Computed values

RbFeB$_3$O$_6$ in P$\bar{1}$, no. 2
functional: PBE+U
ΔH$_f$: -2.6 eV/atom

LuEuWC$_2$ in Pnma, no. 62
functional: PBE+U
magnetic moment: 0.0 μ_B/atom

Ga$_2$NP in P3m1, no. 156
functional: revTPSS
N(E) within ~0.2 eV of E$_F$: 0.084 states/eV per atom

marcasite-type OsSb$_2$, +1% uniaxial strain along [100]
functional: r2SCAN
lowest q = 0 optical phonon frequency ν$_{opt}$ (minus sign if imaginary): 97.91 1/cm

MgCd3Se4 in Amm2
functional: r2SCAN
atomic volume: 28 Å^3/atom

In$_2$AuSb$_3$ in Cm, no. 8, P1 order
functional: PBEsol
N(E) within ~0.4 eV of E$_F$: 0.472 states/eV per atom
energy relative to the Imm2 ordering: -3.601 meV per atom

Ti2CN in P4/mmm, at 8 GPa
functional: LDA
N(E) within ~0.2 eV of E$_F$: 0.294 states/eV per atom
Fermi-surface average of v$_F$: 6.272 10⁵ m/s

Sr$_2$CP$_2$Cl$_2$ in C2/m, no. 12, -1% biaxial strain in the (001) plane
functional: LDA
atomic volume: 25 Å^3/atom

Sr$_3$Tc$_2$O$_8$ in R$\bar{3}$m, no. 166
functional: PET-OMat-S (machine-learned potential)
atomic volume: 16 Å^3/atom

cubic perovskite CaSnO3 in Pm-3m
functional: rigid-ion Morse (force field)
lowest q = 0 optical phonon frequency ν$_{opt}$ (minus sign if imaginary): -37.85 1/cm

Li$_2$NbOsO$_6$ in R3, no. 146, -0.8% biaxial strain in the (0001) plane
functional: PBE
atomic volume: 10 Å^3/atom

Pt2In3Sn in R3m
functional: PBE
a-axis lattice constant: 4.594 angstrom
unit cell dimension c: 22.48 angstrom
ρ: 10.34 g/cm^3
mean nearest-neighbour (NN) spacing: 2.802 angstrom

Fe2Ta4S5Se5 in Cm, no spin
functional: LDA
remark: doubtful: it includes the strain energy of another functional's geometry
energy relative to the ferromagnetically initialized state: -23.50 meV per Fe atom

ZnO in P42/mnm
functional: LDA
remark: doubtful
average high-frequency dielectric constant: 5.063
direction-averaged n(0): 2.250
measured: ZnO (P63mc): refractive index = 2.029 (at 589 nm); ZnO (wurtzite, P63mc): electronic permittivity = 3.72 (low temperature)

ZnCdHg$_2$S$_2$Te$_2$ in P3m1, no. 156, +1% biaxial strain in the (0001) plane
functional: LDA
strain energy per atom: 1.457 meV per atom
mean in-plane normal stress in the tension-positive convention: 0.917 GPa

Zn$_4$GeSiO$_8$ in I$\bar{4}$, no. 82, +1% uniaxial strain along [110]
functional: r2SCAN
strain energy per atom: 0.424 meV per atom
stress along the uniaxial loading direction (positive for tension): 1.171 GPa